Computed values

Task: estimate the DFT-r2SCAN result for Zn5Al2S8 (I-4m2).
Answer: incompressibility 66 GPa

Experimentally, CuGaTe2 (I-42d) has a density of 5.99 g/cm³ (chalcopyrite) and a cohesive energy of 3.239 eV per atom (heat of atomization).
Q: What does r2SCAN+rVV10 give for chalcopyrite CuGaTe2 (I-42d)?
A: The D_calc is 6.00 g/cc, the energy above the lowest-energy combination of other phases is -33 meV atom⁻¹ and the cohesive energy Ec is 3.36 eV/atom.

Task: estimate the DFT-r2SCAN result for Hf4TcZn3 (P4/mmm).
Answer: net magnetic moment μ 0.0 μB/atom

Q: What does r2SCAN+rVV10 give for Th2OsSn (P4/mmm)?
A: The net magnetic moment μ is 0.0 μB/atom.

Task: estimate the AFQMC on cohesion (with the RPA's size correction) result for BeAl2SiN4 (I-42m).
Answer: atomisation energy per atom calculated with AFQMC 5.82 eV/atom and ratio of the correlation contribution to the total cohesive energy 34 %

Task: estimate the DFT-r2SCAN result for Hf2ZnAl3 (R-3m).
Answer: net magnetic moment μ 0.0 μB/atom

Q: What does r2SCAN+U give for Li5Ni2Fe5O12 (P2/m)?
A: The incompressibility is 144 GPa.

Q: What does DFT-HSE06 give for SrGd2O4 (Pnma)?
A: The calculated bandgap energy is 5.1 eV.

Task: estimate the r2SCAN+U result for the (01-15) surface of MnSiF6 (R-3).
Answer: surface energy 0.6 J m⁻²

Q: What does r2SCAN+rVV10 give for the (001) surface of CdZnMnTe3 (Imm2)?
A: The surface energy is 0.5 J m⁻².

Q: What does r2SCAN+rVV10 give for Sc2(SeO3)2(SeO4) (P2_1/c)?
A: The net magnetic moment μ is 0.0 μB/atom.

Q: What does DFT-r2SCAN give for the (100) A15 Mo3Ge surface?
A: The work function Φ is 4.3 eV.

Task: estimate the DFT-r2SCAN result for Ti4ON3 (Pm-3m).
Answer: incompressibility 284 GPa

Task: estimate the r2SCAN+rVV10 result for Pb6S5 (C2/m).
Answer: formation enthalpy -0.5 eV/atom

Q: What does r2SCAN+rVV10 give for Hg2CdZnS4 (I-42m)?
A: The shear modulus μ is 18 GPa and the E-modulus is 48 GPa.

Task: estimate the DFT-HSE06 result for Sr3Zr2O7 (Cmc2_1).
Answer: calculated bandgap energy 5.3 eV